{"compound": "Na8TiAs4", "space_group": "Fd-3m", "system": "T/K = 300", "method": "r²SCAN", "frequency below which heat is carried (50%) [cm-1]": 38, "frequency below which heat is carried (90%) [cm-1]": 113}
{"compound": "ordered Sr0.5Ca1.5Ge", "space_group": "Pmc2_1", "system": "T/K = 300", "method": "r²SCAN", "frequency below which heat is carried (50%) [cm-1]": 44, "frequency below which heat is carried (90%) [cm-1]": 122}
{"compound": "rubidium neodymium tetraphosphate", "space_group": "C2/c", "system": "T/K = 300", "method": "r²SCAN", "frequency below which heat is carried (50%) [cm-1]": 49, "frequency below which heat is carried (90%) [cm-1]": 327}
{"compound": "AgCd2GaS4", "space_group": "Pmn2_1", "system": "T/K = 300", "method": "r²SCAN", "frequency below which heat is carried (50%) [cm-1]": 25, "frequency below which heat is carried (90%) [cm-1]": 68}
{"compound": "vacancy-ordered double perovskite cesium tellurium chloride", "system": "T/K = 300", "method": "r²SCAN+rVV10", "frequency below which heat is carried (50%) [cm-1]": 29, "frequency below which heat is carried (90%) [cm-1]": 231}
{"compound": "CaB2S4", "space_group": "Cccm", "system": "T/K = 600", "method": "r²SCAN", "frequency below which heat is carried (50%) [cm-1]": 110, "frequency below which heat is carried (90%) [cm-1]": 288}
{"compound": "Ca3GeN3", "space_group": "R-3", "system": "T/K = 600", "method": "r²SCAN", "frequency below which heat is carried (50%) [cm-1]": 71, "frequency below which heat is carried (90%) [cm-1]": 191}
{"compound": "BaBe2(BO3)2", "space_group": "Fddd", "system": "T/K = 300", "method": "r²SCAN", "frequency below which heat is carried (50%) [cm-1]": 80, "frequency below which heat is carried (90%) [cm-1]": 404}
{"compound": "Cd2Sn2SbAs3", "space_group": "C2", "system": "at 300 K", "method": "r²SCAN+rVV10", "frequency below which heat is carried (50%) [cm-1]": 27, "frequency below which heat is carried (90%) [cm-1]": 76}
{"compound": "marcasite-type osmium diantimonide", "system": "T/K = 600", "method": "r²SCAN", "frequency below which heat is carried (50%) [cm-1]": 79, "frequency below which heat is carried (90%) [cm-1]": 156}
{"compound": "Ca4Al2Si2O11", "space_group": "C2", "system": "T/K = 600", "method": "r²SCAN", "frequency below which heat is carried (50%) [cm-1]": 102, "frequency below which heat is carried (90%) [cm-1]": 504}
{"compound": "kagome-staircase nickel orthovanadate", "system": "T/K = 300", "method": "r²SCAN+U", "frequency below which heat is carried (50%) [cm-1]": 74, "frequency below which heat is carried (90%) [cm-1]": 148}
{"compound": "MgSO4", "space_group": "Cmcm", "system": "at 600 K", "method": "r²SCAN", "frequency below which heat is carried (50%) [cm-1]": 120, "frequency below which heat is carried (90%) [cm-1]": 277}
{"compound": "LuCuO2", "space_group": "R-3m", "system": "T/K = 600", "method": "r²SCAN", "frequency below which heat is carried (50%) [cm-1]": 48, "frequency below which heat is carried (90%) [cm-1]": 137}
{"compound": "Mg2HgZnSe4", "space_group": "I-42m", "system": "T/K = 300", "method": "r²SCAN+rVV10", "frequency below which heat is carried (50%) [cm-1]": 28, "frequency below which heat is carried (90%) [cm-1]": 104}
{"compound": "infinite-layer SrFeO2", "space_group": "P4/mmm", "system": "at 600 K", "method": "r²SCAN+U", "frequency below which heat is carried (50%) [cm-1]": 108, "frequency below which heat is carried (90%) [cm-1]": 360}